Relaxed structures from a DFT study of interstitial Cu at the Ga core of the perfect 60° dislocation in GaAs (F-43m)

They can include metastable forms and reference structures, such as a clean host or a free molecule. Learned potentials proposed many of the starting structures, and made any amorphous part.

The defect in the perfect supercell (As288CuGa288, charge +3), relaxed in r2SCAN:
577
Lattice="20.8284 -19.6372 0 20.8284 19.6372 0 0 0 16.0337" pbc="T T T"
As 20.829 -17.181 0.003
Ga 23.142 -16.367 0.004
As 16.199 -13.908 0.002
As 23.14 -13.91 0.003
Ga 18.513 -13.093 0.003
Ga 25.452 -13.096 0.006
As 11.572 -10.636 0.002
As 18.513 -10.637 0.002
As 25.446 -10.638 0.003
Ga 13.885 -9.821 0.003
Ga 20.824 -9.82 0.003
Ga 27.754 -9.821 0.017
As 13.886 -7.365 0.002
As 20.826 -7.364 0.002
As 27.757 -7.364 0.005
Ga 9.259 -6.549 0.004
Ga 16.199 -6.549 0.003
Ga 23.136 -6.545 0.004
As 9.259 -4.093 0.003
As 16.2 -4.093 0.003
As 23.139 -4.089 0.002
As 30.082 -4.077 0.005
As 37.032 -4.083 0.007
Ga 4.632 -3.275 0.005
Ga 11.572 -3.279 0.004
Ga 18.512 -3.276 0.003
Ga 25.449 -3.269 0.005
Ga 32.394 -3.257 0.017
As 4.63 -0.819 0.003
As 11.573 -0.822 0.003
As 18.515 -0.82 0.003
As 25.454 -0.814 0.003
As 32.398 -0.806 0.004
As 39.345 -0.814 0.004
Ga 0.003 0 0.005
Ga 6.944 -0.006 0.004
Ga 13.887 -0.012 0.006
Ga 20.827 -0.002 0.003
Ga 27.766 0.004 0.004
Ga 34.714 0.005 0.006
As 13.891 2.444 0.009
As 6.942 2.452 0.003
As 20.829 2.454 0.003
As 27.77 2.458 0.002
As 34.714 2.459 0.003
Ga 9.256 3.262 0.005
Ga 16.203 3.263 0.004
Ga 23.142 3.272 0.003
Ga 30.083 3.276 0.003
Ga 37.028 3.274 0.004
As 9.253 5.721 0.006
As 16.208 5.722 0.007
As 23.144 5.728 0.003
As 30.085 5.73 0.002
Ga 11.565 6.529 0.019
Ga 18.521 6.539 0.006
Ga 25.458 6.545 0.004
Ga 32.399 6.546 0.003
As 11.568 8.991 0.014
As 18.522 8.996 0.007
As 25.459 9.001 0.003
Ga 20.836 9.816 0.005
Ga 27.773 9.818 0.004
As 13.894 12.281 0.014
As 20.839 12.273 0.01
As 27.774 12.274 0.003
Ga 16.211 13.102 0.019
Ga 23.152 13.091 0.007
As 23.146 15.547 0.004
Ga 18.522 16.368 0.006
Ga 30.05 -6.523 0.107
Ga 19.671 -16.365 2.008
As 19.67 -13.909 2.006
As 26.611 -13.912 2.008
Ga 15.042 -13.092 2.008
Ga 21.983 -13.094 2.008
As 15.042 -10.636 2.006
As 21.981 -10.637 2.007
As 28.922 -10.641 2.009
Ga 10.415 -9.82 2.008
Ga 17.355 -9.821 2.007
Ga 24.291 -9.82 2.01
As 10.416 -7.364 2.007
As 17.357 -7.365 2.006
As 24.293 -7.363 2.008
As 31.256 -7.373 2.042
Ga 12.729 -6.549 2.008
Ga 19.668 -6.547 2.007
Ga 26.601 -6.541 2.015
Ga 33.563 -6.533 2.02
As 5.788 -4.091 2.008
As 12.73 -4.093 2.007
As 19.67 -4.091 2.006
As 26.609 -4.086 2.007
As 33.558 -4.082 2.009
Ga 8.102 -3.277 2.008
Ga 15.043 -3.279 2.008
Ga 21.981 -3.273 2.008
Ga 28.918 -3.263 2.015
Ga 35.874 -3.265 2.012
As 1.159 -0.817 2.007
As 8.102 -0.82 2.007
As 15.045 -0.823 2.009
As 21.984 -0.817 2.007
As 28.926 -0.81 2.008
As 35.872 -0.812 2.008
Ga 3.473 -0.003 2.009
Ga 10.415 -0.007 2.008
Ga 17.357 -0.006 2.008
Ga 24.296 0.001 2.008
Ga 31.239 0.008 2.01
Ga 38.187 0.002 2.009
As 3.471 2.454 2.007
As 10.415 2.45 2.008
As 17.36 2.451 2.008
As 24.299 2.457 2.007
As 31.241 2.461 2.007
As 38.186 2.457 2.007
Ga 5.785 3.268 2.009
Ga 12.728 3.263 2.01
Ga 19.673 3.268 2.008
Ga 26.612 3.274 2.008
Ga 33.556 3.275 2.008
As 12.731 5.721 2.014
As 19.675 5.725 2.009
As 26.615 5.729 2.007
As 33.557 5.73 2.007
Ga 8.094 6.538 2.012
Ga 15.043 6.542 2.006
Ga 21.988 6.544 2.008
Ga 28.928 6.546 2.007
As 15.041 9.002 1.995
As 21.989 9 2.008
As 28.93 9.002 2.007
Ga 10.404 9.807 2.02
Ga 17.358 9.818 2.006
Ga 24.303 9.817 2.008
As 17.364 12.274 2.015
As 24.305 12.274 2.01
Ga 19.678 13.093 2.011
Ga 26.619 13.09 2.009
As 19.675 15.549 2.009
Ga 21.99 16.364 2.009
As 20.829 -17.181 4.011
Ga 23.142 -16.367 4.012
As 16.199 -13.908 4.011
As 23.141 -13.91 4.011
Ga 18.512 -13.093 4.012
Ga 25.453 -13.094 4.012
As 11.572 -10.636 4.011
As 18.512 -10.637 4.011
As 25.452 -10.637 4.01
Ga 13.885 -9.821 4.012
Ga 20.823 -9.82 4.012
Ga 27.762 -9.819 4.013
As 13.886 -7.365 4.011
As 20.826 -7.364 4.011
As 27.766 -7.363 4.012
Ga 9.259 -6.548 4.012
Ga 16.199 -6.549 4.012
Ga 23.137 -6.545 4.013
Ga 30.074 -6.538 4.031
As 9.259 -4.092 4.011
As 16.2 -4.094 4.011
As 23.139 -4.089 4.011
As 30.083 -4.085 4.013
As 37.031 -4.088 4.012
Ga 4.631 -3.275 4.013
Ga 11.573 -3.278 4.012
Ga 18.512 -3.276 4.011
Ga 25.45 -3.269 4.013
Ga 32.395 -3.264 4.013
As 4.63 -0.819 4.011
As 11.573 -0.821 4.011
As 18.515 -0.82 4.011
As 25.454 -0.815 4.011
As 32.398 -0.811 4.011
As 39.344 -0.815 4.012
Ga 0.002 0 4.013
Ga 6.944 -0.005 4.012
Ga 13.886 -0.007 4.012
Ga 20.827 -0.002 4.011
Ga 27.766 0.004 4.014
Ga 34.713 0.004 4.013
As 6.943 2.453 4.011
As 13.888 2.45 4.012
As 20.83 2.454 4.011
As 27.77 2.458 4.011
As 34.714 2.459 4.011
Ga 9.256 3.266 4.012
Ga 16.2 3.268 4.01
Ga 23.142 3.272 4.011
Ga 30.083 3.276 4.012
Ga 37.028 3.273 4.012
As 9.257 5.724 4.012
As 16.201 5.727 4.008
As 23.145 5.728 4.011
As 30.085 5.731 4.011
Ga 11.569 6.537 4.017
Ga 18.516 6.543 4.011
Ga 25.458 6.545 4.012
Ga 32.399 6.546 4.012
As 11.573 8.995 4.012
As 18.515 9 4.008
As 25.46 9.001 4.011
Ga 13.885 9.818 4.002
Ga 20.831 9.818 4.011
Ga 27.773 9.818 4.012
As 13.891 12.274 4.013
As 20.833 12.274 4.013
As 27.774 12.274 4.012
Ga 16.205 13.095 4.017
Ga 23.147 13.091 4.013
As 23.146 15.547 4.012
Ga 18.517 16.367 4.013
Ga 19.671 -16.365 6.016
As 19.67 -13.909 6.015
As 26.612 -13.911 6.015
Ga 15.041 -13.092 6.016
Ga 21.983 -13.093 6.016
As 15.042 -10.637 6.015
As 21.982 -10.637 6.014
As 28.923 -10.639 6.011
Ga 10.415 -9.82 6.016
Ga 17.354 -9.821 6.016
Ga 24.292 -9.819 6.014
Ga 31.233 -9.819 6.007
As 10.416 -7.364 6.016
As 17.356 -7.365 6.015
As 24.296 -7.363 6.015
As 31.242 -7.363 6.023
Ga 12.729 -6.549 6.016
Ga 19.667 -6.547 6.015
Ga 26.607 -6.542 6.016
Ga 33.553 -6.537 6.007
As 5.788 -4.091 6.016
As 12.73 -4.093 6.015
As 19.67 -4.091 6.015
As 26.61 -4.087 6.015
As 33.557 -4.084 6.012
Ga 8.102 -3.277 6.016
Ga 15.043 -3.278 6.016
Ga 21.981 -3.273 6.015
Ga 28.921 -3.268 6.016
Ga 35.871 -3.267 6.014
As 1.159 -0.817 6.015
As 8.102 -0.82 6.015
As 15.044 -0.822 6.015
As 21.984 -0.817 6.015
As 28.926 -0.814 6.016
As 35.872 -0.813 6.015
Ga 3.473 -0.002 6.016
Ga 10.415 -0.007 6.016
Ga 17.357 -0.005 6.015
Ga 24.296 0.002 6.015
Ga 31.238 0.006 6.014
Ga 38.186 0.002 6.016
As 3.472 2.454 6.015
As 10.415 2.451 6.015
As 17.359 2.452 6.013
As 24.299 2.457 6.015
As 31.241 2.46 6.015
As 38.185 2.457 6.015
Ga 5.785 3.268 6.016
Ga 12.728 3.264 6.016
Ga 19.672 3.269 6.015
Ga 26.612 3.275 6.016
Ga 33.555 3.274 6.016
As 12.731 5.722 6.017
As 19.674 5.726 6.014
As 26.615 5.73 6.015
As 33.556 5.729 6.015
Ga 8.095 6.541 6.013
Ga 15.043 6.54 6.012
Ga 21.988 6.544 6.015
Ga 28.928 6.547 6.016
As 15.046 8.998 6.002
As 21.989 9.001 6.013
As 28.93 9.002 6.015
Ga 17.36 9.818 6.013
Ga 24.303 9.817 6.016
As 17.363 12.274 6.018
As 24.304 12.274 6.016
Ga 19.677 13.093 6.017
Ga 26.617 13.09 6.017
As 19.675 15.548 6.015
Ga 21.989 16.364 6.017
As 20.829 -17.181 8.019
Ga 23.142 -16.367 8.02
As 16.199 -13.908 8.019
As 23.142 -13.91 8.019
Ga 18.512 -13.093 8.02
Ga 25.454 -13.095 8.019
As 11.572 -10.636 8.019
As 18.512 -10.637 8.019
As 25.449 -10.637 8.016
Ga 13.885 -9.82 8.02
Ga 20.823 -9.82 8.018
Ga 27.758 -9.818 8.009
As 13.886 -7.365 8.019
As 20.825 -7.364 8.018
As 27.767 -7.362 8.019
Ga 9.259 -6.549 8.021
Ga 16.199 -6.549 8.02
Ga 23.135 -6.545 8.018
Ga 30.078 -6.541 8.021
As 9.259 -4.093 8.02
As 16.2 -4.093 8.019
As 23.139 -4.089 8.018
As 30.082 -4.086 8.019
As 37.032 -4.085 8.016
Ga 4.632 -3.275 8.021
Ga 11.572 -3.278 8.02
Ga 18.512 -3.276 8.02
Ga 25.449 -3.269 8.017
Ga 32.393 -3.261 8.009
As 4.63 -0.819 8.019
As 11.573 -0.822 8.019
As 18.514 -0.819 8.018
As 25.454 -0.814 8.018
As 32.398 -0.809 8.017
As 39.344 -0.815 8.019
Ga 0.002 0 8.02
Ga 6.944 -0.005 8.02
Ga 13.886 -0.009 8.02
Ga 20.827 -0.002 8.02
Ga 27.765 0.005 8.018
Ga 34.713 0.003 8.019
As 13.889 2.448 8.017
As 6.943 2.452 8.019
As 20.829 2.454 8.018
As 27.77 2.46 8.019
As 34.714 2.458 8.019
Ga 9.256 3.264 8.019
Ga 16.203 3.263 8.018
Ga 23.142 3.272 8.02
Ga 30.083 3.277 8.019
Ga 37.027 3.273 8.02
As 9.255 5.722 8.016
As 16.205 5.721 8.012
As 23.144 5.728 8.019
As 30.085 5.731 8.019
Ga 11.565 6.537 8.015
Ga 18.519 6.54 8.019
Ga 25.458 6.545 8.02
Ga 32.399 6.546 8.02
As 11.57 8.995 8.003
As 18.523 8.998 8.012
As 25.459 9.001 8.019
Ga 13.876 9.824 7.991
Ga 20.837 9.817 8.018
Ga 27.773 9.818 8.02
As 13.89 12.277 8.003
As 20.835 12.273 8.018
As 27.773 12.274 8.02
Ga 16.204 13.099 8.016
Ga 23.149 13.091 8.021
As 23.146 15.547 8.02
Ga 18.52 16.367 8.02
Ga 19.671 -16.365 10.024
As 19.67 -13.909 10.023
As 26.612 -13.912 10.023
Ga 15.042 -13.092 10.024
Ga 21.983 -13.094 10.023
As 15.042 -10.636 10.023
As 21.98 -10.637 10.022
As 28.912 -10.641 10.013
Ga 10.414 -9.82 10.024
Ga 17.355 -9.821 10.024
Ga 24.289 -9.819 10.02
Ga 31.22 -9.829 9.989
As 10.416 -7.364 10.024
As 17.356 -7.365 10.023
As 24.291 -7.363 10.021
As 31.246 -7.365 10.034
Ga 12.729 -6.549 10.024
Ga 19.668 -6.547 10.024
Ga 26.599 -6.539 10.015
Ga 33.557 -6.521 9.989
As 5.788 -4.091 10.024
As 12.73 -4.093 10.024
As 19.67 -4.091 10.023
As 26.607 -4.085 10.021
As 33.555 -4.073 10.013
Ga 8.102 -3.277 10.025
Ga 15.043 -3.279 10.024
Ga 21.981 -3.273 10.023
Ga 28.915 -3.261 10.015
Ga 35.875 -3.267 10.017
As 1.16 -0.816 10.024
As 8.101 -0.821 10.023
As 15.044 -0.822 10.023
As 21.984 -0.817 10.023
As 28.924 -0.809 10.021
As 35.873 -0.813 10.024
Ga 3.474 -0.002 10.025
Ga 10.415 -0.009 10.024
Ga 17.357 -0.006 10.024
Ga 24.296 0.001 10.024
Ga 31.237 0.009 10.02
Ga 38.188 0.002 10.024
As 10.415 2.449 10.022
As 3.472 2.454 10.023
As 17.36 2.451 10.022
As 24.299 2.457 10.023
As 31.241 2.462 10.022
As 38.185 2.457 10.023
Ga 5.785 3.267 10.023
Ga 12.73 3.255 10.022
Ga 19.673 3.268 10.024
Ga 26.612 3.274 10.024
Ga 33.556 3.275 10.024
As 12.734 5.718 10.016
As 19.675 5.725 10.022
As 26.615 5.73 10.024
As 33.557 5.73 10.023
Ga 8.096 6.538 10.016
Ga 15.052 6.524 10.02
Ga 21.989 6.544 10.024
Ga 28.928 6.546 10.024
As 15.064 8.986 9.972
As 21.99 9 10.023
As 28.929 9.002 10.024
Ga 17.379 9.815 10.02
Ga 24.304 9.817 10.024
As 17.368 12.272 10.016
As 24.304 12.274 10.024
Ga 19.686 13.095 10.023
Ga 26.618 13.09 10.025
As 19.676 15.549 10.023
Ga 21.992 16.365 10.025
As 20.829 -17.181 12.028
Ga 23.142 -16.367 12.028
As 16.199 -13.908 12.027
As 23.14 -13.91 12.027
Ga 18.513 -13.093 12.028
Ga 25.453 -13.095 12.027
As 11.571 -10.636 12.028
As 18.512 -10.637 12.027
As 25.445 -10.638 12.024
Ga 13.885 -9.821 12.028
Ga 20.824 -9.82 12.028
Ga 27.749 -9.813 12.007
As 13.886 -7.365 12.028
As 20.826 -7.364 12.027
As 27.752 -7.359 12.021
Ga 9.259 -6.549 12.029
Ga 16.199 -6.549 12.028
Ga 23.137 -6.545 12.028
Ga 30.05 -6.521 12.014
As 9.259 -4.093 12.028
As 16.2 -4.093 12.028
As 23.139 -4.089 12.027
As 30.075 -4.072 12.022
As 37.033 -4.078 12.028
Ga 4.632 -3.276 12.029
Ga 11.572 -3.279 12.029
Ga 18.512 -3.276 12.028
Ga 25.449 -3.269 12.026
Ga 32.385 -3.254 12.007
As 4.63 -0.819 12.028
As 11.573 -0.822 12.028
As 18.515 -0.82 12.027
As 25.454 -0.814 12.027
As 32.397 -0.804 12.024
As 39.345 -0.812 12.028
Ga 0.004 0 12.029
Ga 6.944 -0.007 12.029
Ga 13.887 -0.01 12.029
Ga 20.827 -0.002 12.028
Ga 27.766 0.003 12.028
Ga 34.714 0.005 12.027
As 6.94 2.45 12.028
As 13.889 2.448 12.028
As 20.829 2.454 12.027
As 27.77 2.458 12.028
As 34.714 2.459 12.027
Ga 9.255 3.256 12.028
Ga 16.203 3.262 12.028
Ga 23.142 3.272 12.028
Ga 30.083 3.276 12.028
Ga 37.028 3.274 12.028
As 9.247 5.718 12.028
As 16.207 5.721 12.025
As 23.145 5.728 12.028
As 30.085 5.73 12.028
Ga 18.522 6.538 12.027
Ga 25.458 6.545 12.029
Ga 32.399 6.546 12.029
As 11.549 8.927 11.987
As 18.523 8.996 12.026
As 25.459 9.001 12.028
Ga 13.966 9.757 11.987
Ga 20.838 9.817 12.029
Ga 27.773 9.818 12.029
As 13.946 12.321 11.987
As 20.835 12.274 12.028
As 27.774 12.274 12.028
Ga 23.15 13.091 12.03
As 23.146 15.547 12.028
Ga 18.526 16.371 12.029
Ga 11.585 6.434 12.054
Ga 16.307 13.113 12.055
Cu 12.018 11.14 12.8
Ga 19.672 -16.364 14.033
As 19.671 -13.908 14.032
As 26.606 -13.915 14.032
Ga 15.042 -13.092 14.033
Ga 21.983 -13.093 14.033
As 28.875 -10.65 14.023
As 15.042 -10.637 14.032
As 21.982 -10.636 14.031
Ga 10.414 -9.82 14.033
Ga 17.355 -9.821 14.033
Ga 24.293 -9.818 14.032
As 10.416 -7.364 14.032
As 17.356 -7.365 14.032
As 24.295 -7.362 14.033
Ga 12.729 -6.549 14.033
Ga 19.668 -6.547 14.032
Ga 26.603 -6.538 14.031
As 5.788 -4.091 14.033
As 12.73 -4.093 14.032
As 19.67 -4.091 14.032
As 26.607 -4.085 14.032
As 33.552 -4.033 14.023
Ga 8.102 -3.278 14.034
Ga 15.043 -3.279 14.033
Ga 21.981 -3.273 14.032
Ga 28.916 -3.266 14.032
Ga 35.886 -3.258 14.038
As 1.159 -0.817 14.033
As 8.101 -0.821 14.033
As 15.044 -0.822 14.033
As 21.984 -0.817 14.032
As 28.926 -0.813 14.033
As 35.874 -0.806 14.032
Ga 3.473 -0.003 14.034
Ga 10.415 -0.01 14.034
Ga 17.357 -0.006 14.033
Ga 24.296 0.001 14.032
Ga 31.238 0.006 14.032
Ga 38.19 0.005 14.034
As 10.414 2.449 14.033
As 3.47 2.453 14.032
As 17.36 2.451 14.032
As 24.299 2.457 14.032
As 31.241 2.46 14.032
As 38.187 2.459 14.032
Ga 12.733 3.245 14.039
Ga 5.783 3.264 14.034
Ga 19.673 3.268 14.033
Ga 26.612 3.274 14.033
Ga 33.555 3.275 14.033
As 19.675 5.725 14.033
As 26.615 5.73 14.032
As 33.556 5.73 14.032
Ga 8.091 6.525 14.038
Ga 15.06 6.529 14.034
Ga 21.989 6.543 14.033
Ga 28.928 6.546 14.033
As 15.057 8.99 14.034
As 21.99 9 14.033
As 28.929 9.002 14.032
Ga 17.376 9.806 14.034
Ga 24.304 9.818 14.033
As 24.304 12.274 14.033
Ga 19.696 13.095 14.04
Ga 26.618 13.089 14.034
As 19.676 15.549 14.034
Ga 21.992 16.365 14.034
Ga 31.167 -9.878 14.082
As 31.177 -7.315 14.064
Ga 33.584 -6.453 14.084
As 12.747 5.707 14.063
As 17.382 12.263 14.064
Ga 13.881 9.821 16.026
